Task: estimate the r2SCAN with HSE06 band edges result for the Asᵢ defect in fluorite calcium difluoride (remark: a lower state may be missing; an unsure finite-size correction; the host's gap may be too narrow).
Answer: (3+/2+) charge transition level above the VBM 4.14 eV and (3+/2+) charge transition level below the CBM 5.30 eV

Task: estimate the scalar-relativistic MP2 result for a single gas-phase pair of neutral Cr and Ag atoms (ΔE = E_pair − ΣE_atom, lowest electronic state identified) (remark: not checked against measurements).
Answer: interatomic potential energy U(r) at r = 1.3 Å 34.84 eV, interatomic potential energy U(r) at r = 1.4 Å 22.90 eV, interatomic potential energy U(r) at r = 1.5 Å 14.98 eV, interatomic potential energy U(r) at r = 1.6 Å 9.855 eV, interatomic potential energy U(r) at r = 2 Å 0.520 eV and interatomic potential energy U(r) at r = 2.2 Å -0.748 eV

Q: What does HISS give for interstitial O in amorphous In-Zn oxide (In:Zn = 5:1) (at a site where it rests at charge 0 as a peroxide ion, with O bonded to In at 2.13 Å, In at 2.21 Å, and O bonded to In at 2.14 Å, In at 2.33 Å, In at 2.63 Å) (remark: a learned potential made the glass; not checked against measurements, and a related check on crystals missed; a single hole may be bound too weakly; one site in one model)?
A: The U_eff is -1.08 eV.

Task: estimate the rev-vdW-DF2 on r2SCAN+rVV10 geometries result for the reaction Zn-O + H2O → Zn-OH + H-O of one molecule with one Zn-O bond in amorphous phase of Zn₂SiO₄ (at a representative 2.07 Å Zn–O bond, with the attacked Zn coordinated by 5 O, and the leaving O by 1 Si and 3 Zn at 96°, 117° and 121° to that bond) (remark: not checked against measurements; a learned potential made the glass; other bonds change too; the search is unsure in glasses with a metal).
Answer: E(pre-reaction complex) − E(empty glass) − E(free molecule) 0.82 eV

Task: estimate the DFT (PBEsol) result for the perovskite compound LaScO₃ (film orientation: (001), biaxial strain: -1%, SG: P21/m, axes: pseudocubic, a ≤ b) (remark: not checked against measurements).
Answer: lattice constant a 3.987 Å, cell parameter along the b axis 3.987 Å, lattice parameter c 4.064 Å, formula-unit volume 64.57 Å3, mean interoctahedral B–X–B bond angle 148.1 degrees and maximum angular distortion of the unit cell from 90° 1.2 degrees

Task: estimate the r2SCAN+rVV10 result for the band of the antisymmetric deformation of SiH3 bonded to O (2 modes per cell) at the reacting site after the step Hf-O-H* + SiH3(NiPr2) → Hf-O-SiH3* + HNiPr2 (earlier: HfCl4 binds at O-H and loses Cl as HCl, then H2O replaces the grafted group's Cl with OH, releasing HCl (three times)) on α-cristobalite SiO₂(101) surface with 4.9 single silanol groups per nm² (cell covering 1.6 square nanometres) (remark: such values missed their lab check in r2SCAN+rVV10; the product may have lower forms).
Answer: ω_harm (intensity-weighted mean) 963 cm^-1 and vibrational wavenumber in the harmonic approximation with hydrogen exchanged for deuterium 697 cm^-1

Task: estimate the PBE0-D3(BJ) result for the gas-phase reaction GeH3(OSiMe3) → GeH3 + OSiMe3 (remark: not checked against measurements).
Answer: enthalpy of bond dissociation at 298 K 413.4 kJ mol⁻¹ and ΔS of reaction at T = 298 K and p = 1 bar 155 J/(mol K)

Task: estimate the rev-vdW-DF2 result for the reaction NiCp2* → Ni(Cp)* + (Cp)* on Ni/Si-terminated NiSi(111) precovered with 1.9 (Cp) per nm² (1.54 nm² of surface per periodic cell) (remark: this method missed its lab check on clean surfaces' barriers; DFT didn't follow the whole path).
Answer: activation energy from the adsorbed reactant 1.33 eV

Q: What does LDA on r2SCAN+rVV10 geometries give for a short-circuited Pt(111)/wurtzite Al₀.₆₇Sc₀.₃₃N(0001)/Pt(111) capacitor (thickness 8 cation planes, cation-ordered alloy (zigzag chains of the less abundant cation), fcc-Pt strained in plane to the ferroelectric, atomically sharp interfaces, monodomain) (remark: not checked against measurements)?
A: The through-thickness electric field in the film (positive along P, negative against it) is 1.8 MV/cm.

Q: What does r2SCAN meta-GGA give for a C dangling bond with three Si neighbors and an added H atom near the 4H-SiC(112̄0)/SiO₂ interface (site 0.9 Å into 4H-SiC from slab interface 1) (remark: one site in one model; shallow levels aren't counted; a lower structure may be missing)?
A: The stable net charge throughout the forbidden gap of the 4H polytype of SiC is 0.00 e.

Task: estimate the r2SCAN + a Boltzmann size-effect model result for C40 vanadium disilicide (space group P6₂22) ((112̄0)-oriented single crystal, current in the (112̄0) plane at 90° to [0001], completely diffuse boundary scattering at the surfaces) (remark: not checked against measurements; its bulk resistivity comes from a calculation that missed its lab check).
Answer: 295 K resistivity of a square nanowire, 5 nm × 5 nm cross-section 103 μΩ·cm, 295 K resistivity of a square nanowire, 10 nm × 10 nm cross-section 85.9 μΩ·cm and 295 K resistivity of a square nanowire, 20 nm × 20 nm cross-section 77.5 μΩ·cm

Task: estimate the scalar-relativistic r2SCAN result for a single gas-phase pair of neutral Ar and Rh atoms (ΔE = E_pair − ΣE_atom, lowest electronic state identified) (remark: not checked against measurements).
Answer: interatomic potential energy U(r) at r = 1.2 Å 46.34 eV, interatomic potential energy U(r) at r = 1.3 Å 30.33 eV, interatomic potential energy U(r) at r = 1.4 Å 19.86 eV, interatomic potential energy U(r) at r = 1.5 Å 12.95 eV, interatomic potential energy U(r) at r = 1.6 Å 8.395 eV and interatomic potential energy U(r) at r = 1.8 Å 3.204 eV